DFT results

1. β-Ga$_2$O$_3$, C$_{\mathrm{O}}$–H$_{\mathrm{i}}$, charge +1, at a 3-fold site of O, C1 symmetry, local vibrational mode: the 3rd highest of 4, a bend or wag of H across its bond to O: PBEsol at r2SCAN's lattice vibrational wavenumber in the harmonic approximation using a cell with 80 sites and a single k point 1329 cm-1
2. a-In-Ga-O (cation ratio In:Ga = 1:5), Ga atom (bonded to 5 O; 2.27 Å from the defect) at interstitial H (charge -1; as a hydroxyl; nearest metals Ga at 2.3 Å, Ga at 2.4 Å, In at 2.6 Å, Ga at 2.8 Å and Ga at 3.0 Å): r2SCAN (remark: not checked against measurements; a learned potential made the glass; metals trap two of the electrons, and in HSE06 such forms are almost never as stable as charge +1; without the cell's charged background, about 0.2 eV higher per unit of positive charge; with the core hole its sign may differ) Ga 1s binding energy shift without final-state effects, relative to the Ga average in the defect-free film -0.07 eV, Ga 1s BE shift (initial state only, same atom, defective minus pristine) -0.20 eV
3. near-interfacial H_i defect in an a-Hf$_{0.5}$Zr$_{0.5}$O$_2$/a-SiO$_2$ stack, amorphous SiO$_2$ layer, 1.3 Å away from interface 1, bonded to 1 oxygen when the charge is +1 and to 1 silicon when it is -1, Fermi level at the top of the valence band of amorphous Hf$_{0.5}$Zr$_{0.5}$O$_2$, with respect to H$_2$ molecules: HSE06 (remark: one site in one model; its depth differs with its charge; not checked against measurements) E$_{form}$(q = -1) 4.20 eV
4. face-centered cubic Ag, F$_{\mathrm{i}}$ center, lowest-energy structure on the migration pathway: PBEsol (remark: this method missed its lab check) triply degenerate eigenvalue of the elastic dipole tensor (> 0 for dilatation of the crystal) 12.5 eV
5. amorphous InGaZnO$_4$ bearing 6.9 OH groups per square nanometer, surface O atom (bonded to H and 2 Zn, and to Al of the adsorbate; donating an H bond to O; 1.3 Å below the adsorbate-free surface's top heavy atom) beside reacted AlEt3 (split into C4H10Al (on O) and C2H5 (on Ga)), coverage 0.86 × 10¹⁴ cm⁻²: PBEsol ΔSCF on r2SCAN+rVV10 geometries (remark: its lab check passed, but had no case like this; one small patch, and a learned potential made the glass; the surface is metastable, as it has a lower form; other products may be lower) O 1s XPS binding energy referred to the vacuum level of the surface before adsorption and calibrated to a single measured peak 536.68 eV, O 1s chemical shift referenced to the substrate's own O 1s line 2.03 eV
6. pristine ($\bar{1}$11) facet of monoclinic-phase ZrO$_2$, ordered monolayer of the phosphonic acid C6H7O3P (R-PO(OH)2 → RPO3H* + H*, R = phenyl, H* on a surface anion), 4.51 molecules/nm², 2 per cell: optB88-vdW on rev-vdW-DF2 geometries (remark: this kind of calculation missed its lab check; such changes were mostly too negative) vacuum level shift ΔE$_{vac}$ on coating, excluding band bending -1.27 eV
7. the gas-phase reaction GeH3(OtBu) → GeH3 + OtBu: a collision-limit estimate on ωB97M(2)//PBE0-D3(BJ) (remark: not checked against measurements) log10(k∞,max/s⁻¹) at 200 °C -22.4, log10(k∞,max/s⁻¹) at 300 °C -15.3, log10(k∞,max/s⁻¹) at 400 °C -10.3
8. reaction Ni(tmeda)Cl* + AlH(CH3)2Cl* → NiH(tmeda)Cl* + Al(CH3)2Cl* on Al/Ni-terminated NiAl(110), tmeda: tetramethylethylenediamine: RPBE//rev-vdW-DF2 (remark: this method puts whole depositions too far uphill) reaction energy with each species adsorbed separately -0.73 eV
9. the gas-phase dissociative electron attachment e⁻ + Hdmap → CH3CH(CH2)OH + NMe2⁻, parent molecule: 1-dimethylamino-2-propanol: PBE0-D3(BJ)//ωB97X-D3(BJ) (remark: not checked against measurements) thermodynamic threshold energy at 0 K 2.89 eV
10. a-WO$_3$ surface (4.1 OH nm⁻²) representing the native oxide of tungsten, inhibitor layer of butanethiol (bound by BuSH + OH* → C4H9S* + H2O), supercell area 1.46 nm², surface density 0.7 molecules per nm²: r2SCAN+rVV10 (remark: one patch of a glass that a learned potential made; this layer may not form) θ$_{vdW}$ 0.22, largest gap diameter 8.5 Å, ⟨z$_{top}$⟩ of the adsorbed molecules relative to the surface 2.6 Å
11. V at the coincidence interface of Cu(111) with β-Si3N4(0001), one solute atom per 0.50 nm², matched at 9:1 surface cells, rotated by 0°, Si3N4 strained by -0.3% and -0.3%: RPBE (remark: the same calculation in r2SCAN missed its lab check; an idealized interface, with no sites tried inside the Si3N4; the fracture surfaces are metastable; the conductor would break within itself first; includes a transfer of charge that parted faces wouldn't have) effect of solute on work of separation, per solute atom, Rice-Wang (positive = cohesion-enhancing, negative = embrittling), Si$_3$N$_4$-side fracture surface carrying the solute -0.71 eV
12. polar Pca2₁ HfO$_2$ containing Ba on 3.12% of cation sites together with compensating O-site vacancies on 1.56% of O sites, (001) epitaxial film, +1% biaxial strain, alloy modeled by one Hf$_{31}$BaO$_{63}$ SQS: r2SCAN+rVV10 crystal volume per cation-sublattice site 33.89 Å³, average polar anion displacement relative to the fluorite structure 0.278 Å, average in-plane stress (positive = tensile, negative = compressive) 4.3 GPa
13. HF/Rh(111), clean surface, molecular adsorption, coverage 1.01 nm⁻²: r2SCAN+rVV10 closest bonding distance of adsorbate F to surface Rh 2.56 Å, maximum change in F–H bond length upon adsorption 0.017 Å
14. 4H-SiC, Ni$_{\mathrm{Si}}$ center, 4H polytype, charge +1, spin 1/2, on the hexagonal site of Si, about Cs symmetry, nucleus: C with 3 Si at 1.89 to 1.91 Å and 1 Ni at 1.92 Å, 1.92 Å from the atom with the most spin, mean of 2 alike: HSE06 carbon-13 contact hyperfine coupling 3.50 MHz, dipolar part of the ¹³C hyperfine interaction, (A∥ − A$_{iso}$)/2 6.77 MHz, site spin magnetisation (Voronoi-cell integration) -0.015 electrons, l = 1 component of the spin population in the atom's PAW sphere -0.015 electrons
15. AlN(0001) with 75% of the surface Al atoms bearing NH$_2$ and 25% bearing NH$_3$, reaction Ru(acac)2(CO)2 → Ru(acac)2(CO)* + CO (Ru(acac)2(CO)2 = bis(acetylacetonato)dicarbonylruthenium), slab cell with a surface area of 1.00 nm²: optB88-vdW//r2SCAN+rVV10 (remark: r2SCAN+rVV10 missed its lab check on barriers; crowded by its periodic images; the polar slab has an unscreened field) E$_{TS}$ − E$_{IS}$, with the adsorbed state as initial state (IS) 1.98 eV
16. hexagonal GaN, B$_{\mathrm{Ga}}$–F$_{\mathrm{N}}$, charge 0, atom: N with 1 B at 1.61 Å and 3 Ga at 1.95 to 2.01 Å, 1.6 Å from the defect: HSE06 ΔSCF on r2SCAN geometries (remark: such values missed their lab check) N 1s core-level binding energy shift from the defect-free crystal 0.23 eV